RPBE//rev-vdW-DF2 gives CH3Cl on the Mo/Si-terminated (110) surface of tetragonal MoSi2 (remark: the same calculation in rev-vdW-DF2 missed its lab check) an adsorption energy (negative values indicate binding) of -0.11 eV and a formation energy E_f with respect to gaseous CH4, HCl and H2 of 0.82 eV.
a collision-limit estimate on r²SCAN-D4//PBE0-D3(BJ) gives the gas-phase reaction Cu(iPr-amd)2 → Cu(iPr-amd) + iPr-amd (iPr-amd: N,N'-diisopropylacetamidinato) (remark: not checked against measurements) an upper bound on log10(k∞/s⁻¹) at 400 °C of -1.1.
ωB97X-D3(BJ) gives gaseous Fe(acac)3⁺ (triplet, cation of: tris(acetylacetonato)iron) (remark: a ground state's spin is unsure) a zero-point energy of 9.362 eV.
rev-vdW-DF2 + harmonic transition-state theory predicts that fluorine diffusion from below toward the Ru(10-10) surface (1.4 F atoms/nm², from its most stable site 2.15 to 4.3 Å deep to that up to 2.15 Å deep) (remark: not checked against measurements) has a log₁₀ k (T = 200 °C, k in s⁻¹) of 3.2, a log₁₀ k (T = 300 °C, k in s⁻¹) of 4.9 and a log₁₀ k (T = 400 °C, k in s⁻¹) of 6.1.
HSE06 gives a nearest-neighbor Si_Al–Ga_Al pair in sapphire (Al2O3) (in its lowest form at each charge) (remark: not checked against measurements) a relaxation volume in charge state -1 with the Fermi level at the valence band maximum of 11.4 Å^3, a ΔV_rel (q = -1, E_F = E_C) of 3.2 Å^3, a dE_f/dε_∥ ((001) biaxial strain, tension positive, charge state -1, E_F = E_VBM) of -443 meV/% and a formation energy change per unit tensile strain under [100] uniaxial stress, q = -1, E_F at the valence band maximum of -155 meV/%.
r²SCAN predicts that an O atom (neighbours In at 2.08 Å (which has 4 O), In at 2.09 Å (4 O), In at 2.18 Å (6 O); 2.89 Å from the defect) at an O vacancy with one H 3.4 Å away (charge 0; as H on metal; the missing O was bonded to 2 In and 1 Ga; the metals nearest to the vacant site are In at 2.0 Å, In at 2.1 Å, In at 3.4 Å, In at 3.5 Å and In at 3.7 Å) in a-In-Ga-O (cation ratio In:Ga = 3:1) (remark: a learned potential made the glass; this form is never the stable one in HSE06) has a s contribution to the local spin moment in the PAW sphere of 0.011 electrons and an α minus β p-electron population in the atom's PAW sphere of 0.130 electrons.
optB88-vdW on rev-vdW-DF2 geometries predicts that an ordered monolayer of the carboxylic acid C13H26O2 (R-COOH → RCOO* + ½ H2, R = dodecyl) on uncoated RuAl(110) substrate (3.19 molecules per nm², 2 per cell) (remark: this kind of calculation missed its lab check; r2SCAN+rVV10's magnetism here may be an artefact; such changes were mostly too negative; noisy by about 0.05 eV) has a work-function modification Δϕ due to the coating of -1.04 eV.
r²SCAN predicts that 4H-SiC (P63mc) doped with lead to 1.3×10²¹ cm⁻³ (2.78% of the carbon sites) (periodic array of neutral dopants, site beside 4 Si (hexagonal), at the undoped r2SCAN lattice, site symmetry 3m, no spin-orbit coupling) (remark: not checked against measurements; another form is close in energy, and other methods may prefer it) has a no. of free carriers per dopant (host conduction or valence band) of 0.00.
r²SCAN gives the 11 O atoms (those within 4 Å of the defect) at an O vacancy (charge 0; the missing O was bonded to 4 In; nearest metals In at 1.9 Å, In at 2.3 Å, In at 2.6 Å, In at 2.6 Å and In at 2.8 Å) in amorphous In-Ga-Zn-O (In:Ga:Zn = 3:1:1) (remark: not checked against measurements; a learned potential made the glass; it may ionize in a larger cell) a mean O 1s binding energy shift in the initial-state approximation, relative to the same atoms without the defect of 0.07 eV.
r²SCAN with semicore states gives an O atom (bonded to 2 Ga and 1 Zn at 1.83 to 1.93 Å) in a-Ga-Zn-O (cation ratio Ga:Zn = 5:1) (defect-free, quenched sample 7) (remark: such values missed their lab check; a learned potential made the glass) a ¹⁷O quadrupolar coupling constant C_Q of 5.75 MHz.
PBEsol with a finer k-mesh on r²SCAN+rVV10 geometries predicts that a metal-ferroelectric-metal stack of (111)-oriented Pca2_1 Hf0.5Zr0.5O2 and Rh(111) electrodes at zero bias (6 cation planes thick, ordered alloy, fcc Rh strained to fit the film, abrupt single-domain model, polarization counted from cubic fluorite, with 1 O added for each outermost cation at its top interface, polarized toward the top interface) (remark: not checked against measurements; includes any change in the interface's reconstruction) has a formation energy of the O-rich interface from the stoichiometric one, referenced to O2 at 0 K without correction of -1.83 eV per O added.
HSE06 ΔSCF predicts that a Si atom (bonded to 4 C at 1.88 to 1.94 Å; 3.4 Å from the defect's centre; 3.7 Å into the 4H-SiC from the interface) at interstitial H (charge +1; 3.3 Å into the 4H-SiC from the interface) in a stack of 4H-SiC(11-20) surface covered with nitrided SiO2 (remark: atoms' shifts narrowly missed their lab check; one small model of the interface; the frozen core made Si's shifts 12% too large in test molecules) has a Si 2p chemical shift relative to the same atom in the absence of the defect of 0.53 eV.
r²SCAN-D4/SMD//B3LYP-D4 with no outer waters gives the aqueous conversion of [Cr(C2H6NO)(H2O)4]²⁺ (octahedral, quartet, ligand bound by 1 alcohol O and 1 amine N) to [Cr(C2H7NO)(OH)(H2O)3]²⁺ (octahedral, quartet, ligand bound by 1 alcohol OH and 1 amine N, protonated at coordinated alcohol O) (balanced by liquid water; ligand, in any protonation state: ethanolamine) (remark: not checked against measurements) a standard Gibbs energy difference (products − reactants) at 25 °C of 8.6 kJ mol⁻¹.
TASK predicts that Ga on Hf's site near the interface of amorphous HfO2 on amorphous InGa3Zn2O8 (0.8 Å into the amorphous HfO2 from interface 2, at a site bonded to 6 O) (remark: one site in one model; involves a charge at which the stack's own anions bond to each other; the same calculation in HSE06 missed its lab check) has an effective electron correlation energy, U_eff, of the defect in charge state 0 of -0.48 eV.
r²SCAN+rVV10 predicts that the band of the bend of OH bonded to Ga (the lower in wavenumber of 2 such; one mode per cell) at the reacting site after the step O-ZrCl3* + H2O → O-ZrCl2(OH)* + HCl (earlier: ZrCl4 binds at O-H and loses Cl as HCl) on amorphous InGaZnO4 with 6.9 OH per nm² (1.2 nm² cell) (remark: such values missed their lab check in r2SCAN+rVV10; one small patch, and a learned potential made the glass; other bonds also changed, which the equation doesn't show; the product may have lower forms) has a wave number (harmonic) of 819 1/cm and a harmonic frequency ω of the deuterated analog (D for H) of 591 1/cm.
r²SCAN + Landauer transport gives Ni at the symmetric Σ9 (114)[1-10] tilt GB in Rh (fcc) (substituting for Rh, 3.26 solute atoms per nm²) (remark: this method missed its lab check on pure metals' clean boundaries; what a magnetic solute adds depends strongly on the functional; the functionals differ on the solute's moment; may not be converged) an additional specific resistance due to the solute of 0.021 fΩ m², a Sharvin-corrected specific resistance of 0.431 fΩ m², an average reflection probability R of 50.5 % and a specific Landauer conductance (per unit area) of 1.172 ×10¹⁵ S/m².